Calculated properties

Formula  Symmetry  Case  Functional  Remark  Defect formation energy [eV]
rhombohedral Zn₃Mg₂Se₄Te  R3m, no. 160  neutral Mg monovacancy (next to 1 Se and 3 Te), 40-atom supercell, elemental reference states  r²SCAN+D3(BJ)  doubtful  3.31
Sn2Si6C7Ge  Cm  neutral Si vacancy (site 6 of 6), 32-atom cell, from the pure elements  PET-OMAD-S (machine-learned potential)  doubtful: the cell, or its vacuum, may be too small for this result  5.74
cubic perovskite caesium cadmium chloride  -  neutral Cl monovacancy, 35-atom supercell, elemental reference states  r²SCAN+rVV10  -  3.46
Ta3RuSe8  Cm  neutral Ru-on-Se antisite (site 1 of 4), 24-atom cell, from the pure elements  r²SCAN+rVV10  -  4.18